First-principles data

Calculations on MoS₂Se₂V (space group P3m1, #156) with LDA yield a magnetic moment of 0.07 μ_B/atom. With PBEsol, we obtain for NiPt₂ (space group Fm3̄m, #225) a magnetic moment of 0.56 μ_B/atom. With LDA, we obtain for Co₂MoTa₄W (space group P4/mmm, #123) (1:1 superlattice) a magnetic moment of 0.18 μ_B/atom. Calculations on Co₄Sn₂TiV (space group P4/nmm, #129) (2:2 superlattice) with PBEsol yield a magnetic moment of 0.61 μ_B/atom. Calculations on B₂FeNi (space group Amm2, #38) with PBE yield a magnetic moment of 0.19 μ_B/atom. With PBE, we obtain for Fe₂Si₂Tm (space group I4/mmm, #139) a magnetic moment of 0.28 μ_B/atom. With LDA, we obtain for a nanosheet of S₂V (bilayer, 180° twist, S on top of V) a magnetic moment of 0.11 μ_B/atom. Calculations on AlCd₂Cu₂InMn₂ (space group P4mm, #99) (1:1 superlattice) with r2SCAN yield a magnetic moment of 0.85 μ_B/atom.